Relaxed structures from a DFT study of an ordered monolayer of the sulfonic acid C18H38O3S (R-SO3H → RSO3* + ½ H2, R = octadecyl) on bare TiN(100)

They can include metastable forms, forms that only their symmetry keeps from distorting, and reference structures, such as a clean host or a free molecule. Many lattices were held, and may come from another functional. Learned potentials proposed many of the starting structures, and made any amorphous part.

A slab (36 C, 74 H, 20 N, 6 O, 2 S and 20 Ti atoms), relaxed in rev-vdW-DF2 with the first 20 atoms held:
158
Lattice="5.7992 3.3138 0 -3.3138 5.7992 0 0 0 54" pbc="T T F"
N 0 0 1
Ti -0.414 2.071 1
N 1.657 2.485 1
Ti 3.728 2.9 1
N -0.828 4.142 1
Ti 1.243 4.556 1
N 3.314 4.971 1
Ti -1.243 6.213 1
N 0.828 6.628 1
Ti 2.9 7.042 1
Ti 0 0 3.112
N -0.414 2.071 3.112
Ti 1.657 2.485 3.112
N 3.728 2.9 3.112
Ti -0.828 4.142 3.112
N 1.243 4.557 3.112
Ti 3.314 4.971 3.112
N -1.243 6.213 3.112
Ti 0.828 6.628 3.112
N 2.9 7.042 3.112
Ti -0.413 2.074 5.241
Ti 3.733 2.919 5.224
Ti 1.237 4.53 5.234
Ti -1.265 6.217 5.234
N 0.828 6.625 5.244
Ti 2.922 7.041 5.225
N 1.66 2.482 5.266
N 5.797 3.313 5.259
N -0.827 4.145 5.269
N 3.312 4.973 5.252
Ti 0.829 6.622 7.229
N 3.747 2.881 7.294
N 1.225 4.569 7.331
N -1.226 6.227 7.33
N 2.875 7.027 7.302
Ti 0.007 0.006 7.373
N -0.41 2.074 7.351
Ti 1.658 2.499 7.385
Ti -0.851 4.141 7.396
Ti 3.323 4.963 7.354
O 3.306 4.737 9.38
O -3.129 5.73 9.432
O 1.892 2.708 9.462
O -1.209 4.181 9.454
S 2.327 3.952 10.198
S -2.273 4.828 10.283
O 1.23 4.752 10.675
H -0.607 6.367 10.833
O 2.725 7.22 11.057
H 3.976 2.606 11.187
C -1.414 5.905 11.419
C 3.268 3.354 11.58
H 1.165 0.881 11.69
H 4.737 4.929 11.663
H 2.526 2.847 12.22
H -0.357 4.239 12.298
C 3.989 4.469 12.334
C -0.873 5.15 12.636
H 3.28 5.27 12.603
H 0.882 6.396 12.715
H 5.267 3.014 13.302
H -1.712 4.832 13.279
C 0.108 6.031 13.413
C 4.656 3.891 13.585
H 0.501 1.986 13.662
H -0.421 6.924 13.799
H 1.351 4.444 14.198
C -0.275 1.58 14.342
H 3.873 3.502 14.267
H -0.886 2.451 14.649
C 0.794 5.322 14.581
H 2.511 6.634 14.626
H -2.334 5.871 15.25
H 0.035 4.92 15.282
C 1.749 6.249 15.334
C 0.397 0.958 15.567
H 2.076 2.321 15.638
H 1.189 7.138 15.684
H 3.036 4.724 16.18
C 1.313 1.912 16.33
H 5.417 3.884 16.253
C 2.451 5.598 16.526
H -1.668 3.648 16.589
H 0.73 2.785 16.683
H 1.69 5.192 17.223
H -0.72 6.177 17.16
C 3.368 6.559 17.284
C 2.014 1.251 17.517
H 3.705 2.6 17.586
H 2.78 7.435 17.622
H 4.654 5.048 18.148
H 1.254 0.842 18.212
C 2.941 2.196 18.28
C 4.065 5.922 18.486
H 2.364 3.073 18.632
H -0.059 3.981 18.553
H 0.906 6.462 19.118
C -0.82 3.571 19.246
H 3.301 5.518 19.18
C 0.326 7.337 19.47
H 2.013 8.69 19.534
H -1.409 4.442 19.592
H 0.468 2.051 20.092
H -0.437 6.932 20.164
C 1.25 8.288 20.23
C -0.118 2.923 20.44
H 1.561 4.287 20.514
H 3.983 3.365 20.577
H -0.881 2.513 21.133
H 2.529 6.761 21.079
C 0.798 3.877 21.206
C 1.949 7.638 21.424
H -2.162 5.678 21.486
H 0.212 4.748 21.557
H 2.079 2.348 22.048
H 1.186 7.236 22.121
C -2.927 5.279 22.181
C 1.498 3.223 22.398
H -0.194 0.358 22.523
H 3.186 4.577 22.465
H -1.656 3.75 23.036
H 0.734 2.819 23.093
C 2.422 4.173 23.16
C -2.233 4.631 23.379
H 1.842 5.05 23.507
H -0.531 5.969 23.45
H 3.698 2.644 24.012
C -1.306 5.58 24.14
H 2.799 7.549 24.074
C 3.119 3.523 24.355
H 4.823 4.853 24.415
H -1.881 6.464 24.475
H -0.059 4.039 25.004
H 2.354 3.126 25.052
C 4.043 4.479 25.108
C -0.631 4.924 25.344
H 3.468 5.373 25.418
H 1.076 6.253 25.44
H -1.41 4.532 26.028
H 1.961 8.754 26.029
C 0.297 5.856 26.122
H 0.633 1.855 26.342
C 4.714 3.859 26.334
H -0.273 6.738 26.473
H 3.937 3.509 27.042
H 1.548 4.306 26.962
C -0.142 1.51 27.053
H -0.705 2.415 27.345
C 0.973 5.182 27.317
H 2.687 6.526 27.443
H 0.196 4.78 27.995
H -2.204 5.806 28.024
C 1.894 6.121 28.094
C 0.526 0.905 28.286
H 1.334 6.98 28.5
H 1.211 1.622 28.767
H 2.384 5.609 28.937
H -0.225 0.605 29.035

A slab (36 C, 74 H, 20 N, 6 O, 2 S and 20 Ti atoms), relaxed in rev-vdW-DF2 with the first 20 atoms held:
158
Lattice="0 10.77 0 -4.1423 -0.8285 0 0 0 54" pbc="T T F"
Ti -2.071 -0.414 1
N 0 0 1
N -2.485 1.657 1
Ti -0.414 2.071 1
Ti -2.9 3.728 1
N -0.828 4.142 1
N -3.314 5.799 1
Ti -1.243 6.213 1
Ti -3.728 7.87 1
N -1.657 8.285 1
N -2.071 -0.414 3.112
Ti 0 0 3.112
Ti -2.485 1.657 3.112
N -0.414 2.071 3.112
N -2.9 3.728 3.112
Ti -0.828 4.142 3.112
Ti -3.314 5.799 3.112
N -1.243 6.214 3.112
N -3.728 7.87 3.112
Ti -1.657 8.285 3.112
Ti -2.08 -0.393 5.221
Ti -2.892 3.722 5.245
N -3.312 5.796 5.249
Ti -1.238 6.19 5.219
Ti -3.731 7.871 5.224
N -1.659 8.284 5.235
N -0.004 0.004 5.252
N -2.483 1.663 5.27
Ti -0.412 2.08 5.25
N -0.823 4.138 5.276
Ti -1.663 8.282 7.225
N -0.399 2.083 7.338
N -2.877 3.724 7.326
N -1.259 6.234 7.295
N -3.735 7.87 7.337
N -2.086 10.329 7.296
Ti -2.473 1.647 7.386
Ti -0.816 4.16 7.406
Ti -3.315 5.813 7.355
Ti -0.006 10.757 7.354
O -0.244 0.004 9.407
O -3.435 5.684 9.37
O -2.288 1.387 9.456
O -0.695 4.49 9.478
S -1.223 0.739 10.285
S -0.164 5.667 10.255
H -2.422 9.508 10.589
H -2.554 3.476 10.94
O -1.177 6.47 10.907
O -0.586 1.675 11.184
C -1.971 10.234 11.282
C -3.219 4.163 11.487
H -0.222 9.016 11.659
H -2.783 -0.017 11.814
H -2.629 5.03 11.824
H -0.505 3.551 12.206
C -0.973 9.583 12.236
C -3.96 3.468 12.625
H -2.248 7.885 12.63
H -0.441 10.365 12.806
H -2.241 2.198 12.933
H -0.417 5.032 13.19
C -1.686 8.638 13.208
H -4.108 6.557 13.549
C -2.965 2.758 13.551
H -2.427 9.211 13.799
H -0.064 1.873 13.946
H -2.37 3.507 14.108
C -0.721 7.925 14.152
C -3.627 1.786 14.526
H -1.964 6.191 14.5
H -0.161 8.673 14.745
H -1.865 0.559 14.783
C -1.411 6.941 15.097
H -0.219 3.149 15.157
C -2.621 1.059 15.419
H -3.816 4.875 15.449
H -3.801 -0.724 15.74
H -2.177 7.476 15.691
H -2.06 1.799 16.022
C -0.448 6.225 16.043
C -3.259 0.028 16.348
H -1.677 4.476 16.367
H -4.046 6.148 16.648
H -1.488 9.588 16.637
H -4.03 0.522 16.969
C -1.128 5.222 16.974
H -3.524 3.161 17.298
C -2.259 10.085 17.257
H -1.897 5.74 17.577
H -3.439 8.302 17.578
H -1.716 0.066 17.863
C -0.156 4.497 17.904
H -1.369 2.733 18.21
C -2.904 9.057 18.186
H -3.756 4.414 18.517
H -1.136 7.85 18.498
C -0.825 3.477 18.824
H -3.681 9.554 18.796
H -3.217 1.418 19.134
C -1.912 8.35 19.108
H -1.597 3.983 19.434
H -3.102 6.572 19.431
C -3.989 1.923 19.745
H -1.375 9.105 19.715
C -2.564 7.327 20.038
H -1.053 0.983 20.052
H -3.445 2.667 20.359
H -0.802 6.114 20.354
H -3.341 7.828 20.646
C -0.511 1.728 20.666
H -2.899 -0.327 20.978
C -1.576 6.617 20.963
H -1.284 2.232 21.277
H -2.771 4.844 21.29
C -3.673 0.177 21.588
H -1.036 7.372 21.568
C -2.23 5.598 21.895
H -0.732 10.004 21.897
H -3.131 0.924 22.201
H -0.468 4.384 22.208
C -0.194 -0.017 22.51
H -3.004 6.102 22.505
C -1.242 4.887 22.818
H -2.579 8.705 22.837
H -0.971 0.487 23.115
H -2.427 3.108 23.144
H -0.702 5.641 23.423
C -3.358 9.209 23.44
C -1.894 3.866 23.75
H -0.397 8.252 23.746
H -0.126 2.665 24.07
H -2.823 9.961 24.052
H -2.674 4.367 24.354
C -4.025 8.188 24.361
C -0.904 3.164 24.679
H -2.252 7.009 24.74
H -0.679 9.516 24.943
H -2.084 1.38 25.008
H -0.371 3.922 25.284
C -3.057 7.497 25.321
C -1.548 2.138 25.612
H -0.095 6.539 25.593
H -3.913 0.122 25.902
H -2.558 8.26 25.948
H -2.321 2.635 26.227
C -3.728 6.462 26.224
C -0.542 1.438 26.525
H -1.967 5.233 26.629
H -0.385 7.784 26.806
H -1.689 10.385 26.902
H -0.009 2.2 27.122
C -2.768 5.754 27.18
C -1.161 0.404 27.465
H -3.295 5.006 27.794
H -2.285 6.471 27.864
H -1.894 0.868 28.145
H -0.391 10.684 28.083

A slab (36 C, 74 H, 20 N, 6 O, 2 S and 20 Ti atoms), relaxed in rev-vdW-DF2 with the first 20 atoms held:
158
Lattice="0 10.77 0 -4.1423 -0.8285 0 0 0 54" pbc="T T F"
Ti -2.071 -0.414 1
N 0 0 1
N -2.485 1.657 1
Ti -0.414 2.071 1
Ti -2.9 3.728 1
N -0.828 4.142 1
N -3.314 5.799 1
Ti -1.243 6.213 1
Ti -3.728 7.87 1
N -1.657 8.285 1
N -2.071 -0.414 3.112
Ti 0 0 3.112
Ti -2.485 1.657 3.112
N -0.414 2.071 3.112
N -2.9 3.728 3.112
Ti -0.828 4.142 3.112
Ti -3.314 5.799 3.112
N -1.243 6.214 3.112
N -3.728 7.87 3.112
Ti -1.657 8.285 3.112
Ti -2.076 -0.39 5.22
N -0.001 0.006 5.249
Ti -2.901 3.719 5.249
N -3.313 5.795 5.245
Ti -1.237 6.19 5.218
Ti -3.728 7.872 5.22
N -1.657 8.286 5.232
N -2.484 1.663 5.276
Ti -0.413 2.081 5.253
N -0.829 4.137 5.279
Ti -1.656 8.285 7.221
N -0.401 2.084 7.34
N -2.911 3.717 7.33
Ti -3.321 5.817 7.347
N -1.239 6.24 7.292
N -3.728 7.872 7.331
Ti -4.137 9.927 7.35
N -2.075 10.331 7.296
Ti -2.472 1.642 7.397
Ti -0.841 4.16 7.409
O -0.15 0.014 9.393
O -3.196 5.749 9.361
O -2.206 1.375 9.476
O -1.116 4.432 9.482
S -1.096 0.781 10.285
S -2.083 5.288 10.257
H -2.258 9.55 10.709
H -3.154 3.319 10.883
O -1.478 6.409 10.947
O -0.424 1.75 11.118
C -2.861 4.22 11.445
C -1.758 10.286 11.357
H -4.096 8.278 11.577
H -3.77 4.771 11.729
H -2.525 0.031 11.955
C -0.66 9.661 12.221
H -1.021 3.495 12.297
C -1.981 3.893 12.644
H -0.095 10.463 12.727
H -1.823 7.928 12.768
H -3.087 2.051 12.867
H -1.78 4.81 13.225
C -1.238 8.713 13.274
C -2.67 2.839 13.52
H -3.581 6.702 13.482
H -1.937 9.272 13.925
H -0.894 1.723 13.989
H -3.536 3.291 14.039
C -0.159 8.056 14.139
C -1.736 2.187 14.534
H -1.276 6.279 14.625
H -2.92 0.391 14.742
H -3.72 8.01 14.664
H -1.287 2.961 15.186
C -0.723 7.071 15.161
C -2.427 1.134 15.398
H -3.034 5.119 15.432
H -0.674 -0.075 15.761
H -1.472 7.585 15.793
H -3.241 1.607 15.978
C -3.81 5.596 16.06
C -1.476 0.413 16.349
H -0.76 4.601 16.425
H -3.287 6.38 16.64
H -2.659 9.39 16.603
H -0.966 1.16 16.988
C -0.246 5.383 17.017
C -2.154 10.143 17.238
H -2.555 3.441 17.307
H -1.032 5.852 17.638
H -0.379 8.964 17.596
H -2.957 -0.143 17.825
C -3.353 3.892 17.925
H -0.298 2.878 18.22
C -1.184 9.44 18.186
H -2.855 4.666 18.541
H -2.337 7.629 18.45
C -3.947 2.823 18.841
H -0.683 10.198 18.819
H -2.121 1.703 19.147
C -1.84 8.391 19.082
H -0.045 7.24 19.433
H -0.61 4.099 19.454
H -2.648 8.864 19.673
C -2.926 2.152 19.759
H -4.019 0.309 20.04
C -0.856 7.702 20.026
H -1.984 5.877 20.287
H -2.434 2.924 20.383
C -3.53 1.082 20.666
H -0.365 8.466 20.66
C -1.496 6.642 20.921
H -1.709 -0.043 20.986
H -0.197 2.359 21.273
H -3.835 4.67 21.27
H -2.308 7.104 21.513
C -2.517 0.41 21.591
C -0.506 5.959 21.863
H -3.617 9.341 21.871
H -1.628 4.129 22.128
H -2.027 1.182 22.216
H -0.018 6.725 22.496
C -3.13 10.114 22.497
C -1.141 4.897 22.76
H -1.315 8.985 22.835
H -3.942 -0.202 23.097
H -3.48 2.929 23.114
H -1.955 5.358 23.351
C -2.126 9.442 23.432
C -0.151 4.217 23.705
H -3.227 7.604 23.705
H -1.267 2.386 23.967
H -1.638 10.214 24.059
H -3.807 4.157 24.337
C -2.753 8.381 24.335
C -0.787 3.156 24.602
H -0.948 7.249 24.713
H -3.575 8.837 24.917
H -3.125 1.192 24.966
H -1.606 3.613 25.188
C -1.766 7.714 25.293
H -2.901 5.898 25.547
C -3.944 1.648 25.553
H -0.939 0.659 25.782
H -1.287 8.486 25.926
H -3.467 2.413 26.195
C -2.418 6.66 26.187
C -0.451 1.409 26.433
H -0.633 5.47 26.608
H -3.237 7.13 26.762
H -2.81 10.149 26.824
H -1.266 1.871 27.019
C -1.453 5.97 27.151
C -3.625 -0.128 27.379
H -1.969 5.206 27.755
H -0.996 6.695 27.845
H -4.141 9.868 27.971
H -3.163 0.582 28.085

A slab (18 C, 37 H, 12 N, 3 O, 1 S and 12 Ti atoms), relaxed in rev-vdW-DF2 with the first 12 atoms held:
83
Lattice="-3.3138 5.7992 0 -4.1423 -0.8285 0 0 0 54" pbc="T T F"
Ti -2.071 -0.414 1
N 0 0 1
Ti -4.557 1.243 1
N -2.485 1.657 1
N -4.971 3.314 1
Ti -2.9 3.728 1
N -2.071 -0.414 3.112
Ti 0 0 3.112
N -4.557 1.243 3.112
Ti -2.485 1.657 3.112
Ti -4.971 3.314 3.112
N -2.9 3.728 3.112
Ti -4.556 1.243 5.245
N -2.485 1.656 5.248
Ti -2.906 3.747 5.231
Ti -5.379 5.365 5.232
N -4.142 -0.823 5.262
N -4.971 3.308 5.259
Ti -2.484 1.655 7.245
N -2.059 -0.396 7.318
N -2.911 3.709 7.316
N -4.556 1.243 7.372
Ti -4.976 3.315 7.372
Ti -7.452 4.971 7.378
O -5.191 3.452 9.426
O -7.243 4.823 9.438
S -6.151 4.242 10.283
H -3.28 3.152 10.664
O -5.51 5.24 11.108
C -2.728 3.827 11.336
H -5.1 1.769 11.466
H -3.46 4.366 11.958
C -5.817 2.254 12.152
H -2.931 1.346 12.392
H -5.25 2.966 12.777
H -0.57 0.751 13.027
C -2.32 2.006 13.029
C -1.288 1.154 13.766
H -3.007 2.478 13.757
H -5.786 5.157 13.838
C -1.909 -0.004 14.544
H -4.839 0.962 14.452
H -3.441 4.57 14.583
H -2.656 0.388 15.261
H -5.354 3.118 15.337
C -4.199 4.947 15.297
H -3.643 5.587 16.008
H -3.027 2.554 16.135
C -4.815 3.77 16.051
H -5.588 4.148 16.749
C -3.798 2.936 16.83
H -4.964 1.115 16.88
H -3.258 3.59 17.542
C -4.418 1.765 17.591
H -2.637 0.539 17.66
H -5.184 2.148 18.293
H -0.433 -0.061 18.42
C -3.4 0.925 18.362
C -4.021 -0.243 19.127
H -2.85 1.575 19.07
H -5.56 4.321 19.185
H -0.638 0.973 19.834
C -6.317 4.712 19.892
H -3.343 3.722 19.953
H -2.446 -0.44 20.596
H -5.151 2.335 20.748
C -2.798 4.376 20.661
C -5.926 2.712 21.443
H -3.565 4.766 21.356
H -2.932 1.71 21.472
C -2.406 2.364 22.193
H -5.392 3.363 22.161
H -4.755 0.33 22.299
H -3.187 2.74 22.881
H -2.567 -0.28 22.99
C -1.397 1.532 22.985
C -2.03 0.352 23.721
H -5.018 1.356 23.713
H -3.565 4.886 23.835
H -2.804 0.731 24.412
C -4.348 5.291 24.498
H -4.85 4.438 24.984
H -0.528 0.076 25.284

A slab (18 C, 37 H, 12 N, 3 O, 1 S and 12 Ti atoms), relaxed in rev-vdW-DF2 with the first 12 atoms held:
83
Lattice="-3.3138 5.7992 0 -4.1423 -0.8285 0 0 0 54" pbc="T T F"
Ti -2.071 -0.414 1
N 0 0 1
Ti -4.557 1.243 1
N -2.485 1.657 1
N -4.971 3.314 1
Ti -2.9 3.728 1
N -2.071 -0.414 3.112
Ti 0 0 3.112
N -4.557 1.243 3.112
Ti -2.485 1.657 3.112
Ti -4.971 3.314 3.112
N -2.9 3.728 3.112
Ti -2.076 -0.394 5.227
Ti -4.551 1.228 5.231
N -4.97 3.315 5.249
Ti -2.899 3.725 5.243
N -3.313 5.795 5.25
N -2.484 1.663 5.264
N -4.548 1.265 7.316
Ti -4.972 3.315 7.252
N -5.394 5.371 7.31
Ti 0 0 7.353
Ti -2.48 1.659 7.379
N -2.898 3.726 7.373
O -0.173 0.178 9.375
O -2.255 1.464 9.5
S -1.374 0.47 10.21
O -5.333 5.05 10.651
H -3.946 2.246 11.004
H -5.645 2.474 11.448
C -0.794 1.267 11.706
C -4.718 1.947 11.732
H -4.011 -0.119 11.934
H -1.555 0.976 12.45
H -3.304 4.2 12.713
H -5.006 4.369 13.137
C -4.3 2.33 13.16
H -3.374 1.782 13.429
C -4.083 3.822 13.402
H -5.07 1.964 13.869
H -3.565 -0.598 14.459
H -1.136 0.356 14.88
C -3.696 4.129 14.85
H -2.76 3.592 15.106
C -3.513 5.619 15.134
H -4.47 3.721 15.53
H -3.032 1.213 16.177
C -3.966 -0.697 16.583
H -4.745 1.322 16.595
H -6.339 4.577 16.841
C -3.803 0.798 16.856
H -3.91 5.516 17.26
H -2.496 3.03 17.894
C -3.431 1.122 18.303
H -4.211 3.14 18.302
H -2.488 0.6 18.565
C -3.27 2.618 18.57
H -4.202 0.708 18.982
H -6.102 4.021 19.615
C -2.906 2.944 20.018
H -3.678 4.966 20.009
H -1.967 2.42 20.287
C -2.741 4.44 20.284
H -3.683 2.535 20.693
H -2.256 0.038 21.349
H -3.979 0.162 21.723
C -6.531 3.936 21.736
C -3.049 -0.369 22.007
H -5.596 3.406 22.012
H -3.173 4.356 22.403
H -1.739 1.846 23.102
C -2.712 -0.054 23.465
H -3.465 1.975 23.457
C -2.54 1.438 23.748
H -5.097 5.212 23.748
H -3.506 -0.462 24.12
H -5.377 2.833 24.863
C -2.217 1.744 25.211
H -2.964 3.794 25.246
H -1.296 1.202 25.498
C -2.042 3.238 25.484
H -3.021 1.339 25.853
H -5.936 2.607 26.538

A slab (18 C, 37 H, 12 N, 3 O, 1 S and 12 Ti atoms), relaxed in rev-vdW-DF2 with the first 12 atoms held:
83
Lattice="-3.3138 5.7992 0 -4.1423 -0.8285 0 0 0 54" pbc="T T F"
Ti -2.071 -0.414 1
N 0 0 1
Ti -4.557 1.243 1
N -2.485 1.657 1
N -4.971 3.314 1
Ti -2.9 3.728 1
N -2.071 -0.414 3.112
Ti 0 0 3.112
N -4.557 1.243 3.112
Ti -2.485 1.657 3.112
Ti -4.971 3.314 3.112
N -2.9 3.728 3.112
Ti -4.56 1.248 5.248
Ti -2.904 3.746 5.234
Ti -5.382 5.365 5.23
N -4.144 -0.822 5.252
N -2.486 1.658 5.253
N -4.973 3.31 5.267
N -2.063 -0.397 7.312
Ti -2.486 1.658 7.255
N -2.908 3.709 7.319
Ti -0.002 0.002 7.357
N -4.56 1.247 7.377
Ti -4.977 3.315 7.384
O -7.282 4.799 9.379
O -5.196 3.519 9.502
S -6.076 4.516 10.21
O -2.12 -0.061 10.642
H -3.524 2.76 11.003
H -1.824 2.509 11.429
C -2.741 3.045 11.725
C -6.647 3.721 11.709
H -3.421 5.116 11.951
H -5.873 3.998 12.444
H -4.198 0.814 12.708
H -2.492 0.603 13.099
C -3.15 2.657 13.154
C -3.397 1.169 13.385
H -4.059 3.223 13.44
H -2.362 2.998 13.856
H -3.973 5.627 14.461
C -3.764 0.862 14.838
H -6.394 4.61 14.824
C -3.989 -0.624 15.113
H -4.675 1.428 15.12
H -2.96 1.237 15.502
H -4.52 3.822 16.191
H -2.794 3.649 16.53
C -3.499 5.693 16.57
C -3.704 4.203 16.837
H -1.098 0.45 16.865
H -3.518 -0.553 17.223
H -5.045 2.01 17.919
H -3.315 1.836 18.236
C -4.022 3.88 18.296
C -4.221 2.388 18.557
H -4.932 4.431 18.606
H -3.205 4.259 18.941
H -1.414 1.026 19.645
H -3.826 0.013 19.95
C -4.522 2.06 20.018
C -4.727 0.569 20.277
H -5.426 2.615 20.341
H -3.696 2.434 20.655
H -5.231 5.008 21.372
C -0.878 1.071 21.741
H -3.5 4.821 21.676
C -4.4 5.38 22.003
H -1.778 1.629 22.068
H -4.189 0.614 22.372
H -5.729 3.193 23.113
H -3.998 3.01 23.415
C -4.692 5.059 23.468
C -4.898 3.57 23.74
H -2.28 -0.183 23.792
H -3.863 5.435 24.098
H -2.083 2.191 24.869
H -4.486 1.187 25.185
C -5.189 3.253 25.207
C -5.387 1.76 25.464
H -6.09 3.81 25.525
H -4.36 3.633 25.833
H -1.457 2.379 26.524

A slab (36 C, 74 H, 28 N, 6 O, 2 S and 28 Ti atoms), relaxed in rev-vdW-DF2 with the first 28 atoms held:
174
Lattice="-5.7992 7.4561 0 -5.7992 -3.3138 0 0 0 54" pbc="T T F"
Ti -6.214 -1.243 1
N -4.142 -0.829 1
Ti -2.071 -0.414 1
N 0 0 1
N -6.628 0.828 1
Ti -4.557 1.243 1
N -2.485 1.657 1
N -9.113 2.485 1
Ti -7.042 2.9 1
N -4.971 3.314 1
Ti -2.9 3.728 1
Ti -9.527 4.556 1
N -7.456 4.971 1
Ti -5.385 5.385 1
N -6.214 -1.243 3.112
Ti -4.142 -0.829 3.112
N -2.071 -0.414 3.112
Ti 0 0 3.112
Ti -6.628 0.828 3.112
N -4.557 1.243 3.112
Ti -2.485 1.657 3.112
Ti -9.113 2.485 3.112
N -7.042 2.9 3.112
Ti -4.971 3.314 3.112
N -2.9 3.728 3.112
N -9.527 4.557 3.112
Ti -7.456 4.971 3.112
N -5.385 5.385 3.112
Ti -6.229 -1.249 5.24
N -4.141 -0.83 5.242
Ti -2.054 -0.4 5.235
Ti -4.549 1.261 5.202
Ti -7.044 2.891 5.241
N -4.974 3.32 5.247
Ti -2.903 3.73 5.249
Ti -9.546 4.536 5.219
N -7.458 4.971 5.25
Ti -5.368 5.387 5.229
N -0.002 -0.001 5.258
N -6.627 0.825 5.268
N -2.485 1.66 5.268
N -9.107 2.482 5.263
Ti -4.14 -0.839 7.237
N -4.558 1.241 7.221
Ti -7.461 4.974 7.245
Ti -6.607 0.82 7.312
Ti -4.978 3.335 7.329
N -9.519 4.572 7.3
N -5.399 5.375 7.33
N -6.213 -1.24 7.37
N -2.078 -0.43 7.368
Ti -0.007 0.005 7.363
N -8.683 0.419 7.364
Ti -2.497 1.644 7.364
Ti -9.104 2.486 7.372
N -7.042 2.903 7.365
O -3.068 1.43 9.493
O -9.311 2.689 9.483
O -4.872 3.113 9.451
O -11.351 4.093 9.472
O -5.472 0.742 9.717
S -4.447 1.772 9.957
S -10.042 3.817 10.148
O -9.219 5.001 10.347
H -5.727 4.758 10.954
H -6.806 6.049 11.5
C -4.278 1.987 11.717
C -5.873 5.513 11.745
H -5.587 -0.713 11.752
H -3.417 2.668 11.824
C -10.497 3.172 11.752
H -3.304 0.073 12.043
H -5.194 2.514 12.024
H -9.574 2.696 12.12
H -7.22 3.223 12.328
H -10.696 4.061 12.372
C -4.1 0.688 12.499
C -5.384 -0.135 12.669
H -6.246 0.55 12.797
C -5.98 4.822 13.109
H -0.964 0.802 13.204
C -7.165 3.863 13.232
H -8.107 4.445 13.233
H -5.041 4.27 13.306
H -3.732 0.983 13.499
H -4.428 -1.731 13.78
H -8.383 1.41 13.767
C -5.304 -1.059 13.881
H -6.043 5.58 13.913
C -6.565 -1.889 14.098
H -1.637 2.103 14.187
H -6.153 2.384 14.446
C -7.084 2.986 14.484
H -2.117 -0.933 14.659
C -8.278 2.05 14.667
H -9.21 2.647 14.724
H -5.108 -0.456 14.791
H -3.724 2.929 15.203
C -0.683 0.537 15.339
H -11.388 4.027 15.264
H -6.983 3.63 15.379
C -1.921 -0.326 15.564
H -2.809 0.325 15.684
H -7.259 0.538 15.836
C -8.175 1.158 15.905
C -3.591 3.565 16.101
H -8.99 4.708 16.069
H -6.309 -2.142 16.232
H -4.507 4.186 16.164
H -4.864 1.148 16.637
H -6.699 5.574 16.667
H -8.041 1.791 16.804
C -7.602 6.209 16.775
C -8.826 5.32 16.978
H -3.93 -1.503 17.078
H -2.587 2.047 17.275
C -3.497 2.674 17.341
C -4.719 1.777 17.539
H -10.088 2.887 17.491
H -5.629 2.405 17.612
H -1.632 -0.64 17.687
H -5.994 -0.641 18.071
H -7.805 3.774 18.098
H -3.358 3.308 18.238
C -8.713 4.403 18.194
C -9.934 3.509 18.395
H -10.84 4.14 18.481
H -3.712 0.249 18.695
C -4.619 0.879 18.772
H -5.401 4.398 18.93
C -5.841 -0.017 18.975
H -6.75 0.612 19.06
H -8.553 5.017 19.103
H -1.301 0.861 19.516
H -8.918 1.975 19.536
C -9.826 2.605 19.621
H -4.472 1.507 19.672
C -5.249 5.028 19.828
H -6.154 5.662 19.903
H -4.824 -1.548 20.117
C -5.732 -0.92 20.203
C -6.95 -1.818 20.413
H -6.522 2.615 20.366
H -2.061 2.122 20.49
H -9.67 3.23 20.523
H -2.424 -0.923 20.992
H -4.249 3.501 20.994
H -5.579 -0.295 21.103
C -5.155 4.136 21.065
C -6.384 3.251 21.261
H -7.287 3.889 21.317
H -0.134 -0.025 21.568
C -1.039 0.607 21.652
H -7.654 0.843 21.763
C -2.258 -0.284 21.883
H -3.165 0.348 21.97
H -5.008 4.768 21.963
H -6.681 -2.07 22.543
H -5.401 1.739 22.459
C -6.314 2.366 22.505
H -9.324 4.735 22.474
C -7.54 1.466 22.669
H -8.447 2.096 22.718
H -7.025 5.665 23.036
C -2.135 -1.168 23.124
C -9.154 5.393 23.343
H -6.2 3.002 23.405
H -4.268 -1.461 23.48
H -6.573 -0.07 23.881
C -7.472 0.569 23.904
H -1.979 -0.526 24.011
H -2.552 3.223 23.976
H -9.037 4.751 24.231
H -7.424 1.169 24.828
